DFT results

Q: What does r²SCAN give for trigonal SrSnF6 (P312)?
A: The m_h* (∥ c) is 42 m_e.

Q: What does r2SCAN+U give for triclinic Mg2FeV3O11 (P-1)?
A: The hole eff. mass (17° from [1−10]) is 9.1 m_e and the m* of holes at 11° from the normal to (001) is 22 m_e.

Q: What does r2SCAN+rVV10 give for monoclinic C6H8CdCl2N2 (P2_1/m)?
A: The hole eff. mass (11° from [101]) is 2.3 m_e, the b-axis hole effective mass is 3.7 m_e and the hole eff. mass (18° from [10−1]) is 4.0 m_e.

Task: estimate the r2SCAN+rVV10 result for C11H13Br2N3Ni (P-1).
Answer: hole eff. mass (17° from [101]) 36 m_e

Q: What does r2SCAN+U give for tetragonal SrLaMnWO6 (I-4)?
A: The ab-plane hole mass is 2.9 m_e.

Q: What does r2SCAN+rVV10 give for rhombohedral K3Y3SnS8 (R-3m)?
A: The ab-plane hole mass is 0.71 m_e and the m_h* (∥ c) is 6.1 m_e.

Task: estimate the r2SCAN+rVV10 result for InSbS3 (Pnma).
Answer: b-axis hole effective mass 0.83 m_e, m_h* (∥ c) 1.4 m_e and hole mass along the a-axis 3.2 m_e

Task: estimate the r2SCAN+U result for orthorhombic perovskite ScVO3.
Answer: m_h* (∥ c) 5.9 m_e, hole mass along the a-axis 10 m_e and b-axis hole effective mass 37 m_e

Task: estimate the r2SCAN+rVV10 result for triclinic C13H14FNO2S2Si (P-1).
Answer: hole mass 3° off the a-axis 4.6 m_e and b-axis hole effective mass 45 m_e

Q: What does r2SCAN+rVV10 give for rhombohedral Li4Sm3DyTe8 (R-3m)?
A: The ab-plane hole mass is 1.4 m_e and the m_h* (∥ c) is 0.25 m_e.

Task: estimate the r2SCAN+rVV10 result for monoclinic ZnBrF (P2_1/c).
Answer: hole eff. mass (16° from [10−1]) 3.2 m_e, b-axis hole effective mass 4.2 m_e and hole eff. mass (9° from [101]) 7.1 m_e

Task: estimate the r2SCAN+U result for orthorhombic BiMg2CrO6 (Cmcm).
Answer: m_h* (∥ c) 2.0 m_e, hole mass along the a-axis 2.1 m_e and b-axis hole effective mass 28 m_e